First-principles data

Within transition-state theory on r2SCAN+rVV10, HfCl4 adsorbed on a full inhibitor layer of acetic acid (bound by AcOH + NH2* → C2H3O2* + NH3; 4.3 per nm²) on amorphous Si3N4 with 4.3 NH2 and 4.3 NH per nm² (1.16 nm² cell) (remark: not checked against measurements; one patch of a glass that a learned potential made; the slab has a lower form; with estimated vibrations) is found to have an Arrhenius activation energy of molecular desorption at 250 °C of 1.83 eV, a log10 of the attempt frequency for molecular desorption in s⁻¹ at 250 °C of 18.0, a log10[k_des,mol (s⁻¹)] at 150 °C of -3.9, a log10[k_des,mol (s⁻¹)] at 250 °C of 0.3 and a log10[k_des,mol (s⁻¹)] at 350 °C of 3.1.
Triisobutylaluminium adsorbed on a-SiO₂ (4.1 OH/nm²) (supercell area of 1.45 nm²) was studied in transition-state theory on r2SCAN+rVV10 (remark: not checked against measurements; one patch of a glass that a learned potential made; the slab has a lower form), where its Arrhenius activation energy of molecular desorption at 250 °C equals 1.41 eV, its log10 of the attempt frequency for molecular desorption in s⁻¹ at 250 °C equals 19.5, its log10[k_des,mol (s⁻¹)] at 150 °C equals 2.7, its log10[k_des,mol (s⁻¹)] at 250 °C equals 5.9, its log10[k_des,mol (s⁻¹)] at 350 °C equals 8.1 and its log10[k_des,mol (s⁻¹)] at 450 °C equals 9.6.